Computed values

lanthanum bismuth sulfide La₆BiS₁₂ (R-3) by HISS (remark: doubtful) => DOS near EF (about ±0.4 eV) 0.103 states/eV per atom
L10 VRh by PBEsol => DOS near EF (about ±0.4 eV) 1.087 states/eV per atom
tantalum tin vanadium sulfide Ta₂SnVS₈ (Pmm2) by r2SCAN+rVV10 => DOS near EF (about ±0.4 eV) 0.306 states/eV per atom, spin polarization near the Fermi level -18.57 %, largest local spin magnetic moment μ_spin 1.480 μB
SrCaY₂Au₄Zn₄ (C2/m), under biaxial strain of +1.2% in the (001) plane by HISS (remark: doubtful: the average over energy may be far from the value at the Fermi level itself, and can even change the other way) => DOS near EF (about ±0.4 eV) 0.503 states/eV per atom